Calculated properties

r2SCAN run on Mo2Rh5Pt (Amm2) finished: mean Mo Bader volume = 12.5 Å^3, mean Rh Bader volume = 14.4 Å^3, mean Pt Bader volume = 16.5 Å^3
r2SCAN run on Ca3Rh2As4 (C2/m) finished: bulk modulus B_0 = 63 GPa
r²SCAN+rVV10 run on barium indium arsenide (BaInAs) (P3m1) finished: effective mass of electrons = 0.49 m_0
r2SCAN run on V2NiAu (P4/mmm) (remark: metallic, and in good metals electrons carry most of the heat) finished: K/μ = 2.34, longitudinal sound velocity = 4.85 km s⁻¹, speed of sound (transverse waves) = 2.53 km s⁻¹, mean acoustic wave velocity = 2.83 km s⁻¹, Θ_D = 353 K, minimum lattice thermal conductivity κ_min = 0.97 W/m·K
r²SCAN+rVV10 run on Eu(NH₃)₂Cl₂ (C2/m) finished: electron effective mass along a direction 14° from [001] = 0.45 m_0, electron effective mass at 14° from the normal to the bc plane = 0.46 m_0, electron effective mass along b = 0.47 m_0
r2SCAN run on intermetallic Mg₁₄ZrNi (P6̄m2) finished: wavelength of the reflectance dip = 460 nm, reflectivity at the dip wavelength = 70 %
r²SCAN+rVV10 run on RbCdBr2F (P21/m) finished: effective mass of electrons = 0.40 m_0
r2SCAN run on intermetallic Fe₂CoSn (F4̄3m), 119Sn Mössbauer spectrum finished: isomeric shift of Sn referred to CaSnO₃ or SnO₂ = 1.27 mm/s, Mössbauer quadrupole splitting of tin = 0.00 mm/s
r2SCAN run on cesium potassium cadmium oxide (Cs₄K₂Cd₂O) (C2/m) finished: volume per atom = 48.6 Å^3/atom
r²SCAN with spin–orbit coupling run on AcCrO4Br (C2/m) finished: valence-band spin splitting = 0.00 meV, valence-band linear Rashba/Dresselhaus spin-splitting coefficient = 0.00 eV Å, CB spin splitting = 0.00 meV, conduction-band spin-splitting constant α = 0.00 eV Å
r²SCAN+U+rVV10 shifted to the HSE06 gap run on Rb2InTiI6 (P-1) finished: refractive index at 589 nm for light polarized at 31° to a = 2.08, principal refractive index at 589 nm (14° from b) = 2.29, index of refraction at 589 nm for light polarized 51° from the c-axis = 2.65
r2SCAN run on beryllium telluride (P4₂/mnm) finished: calculated E_g^dir = 2.59 eV, bandgap calculated with spin–orbit coupling (SOC) = 2.03 eV [observed: BeTe (F-43m): smallest direct gap 4.1 eV (298 K), band gap 2.8 eV (indirect)]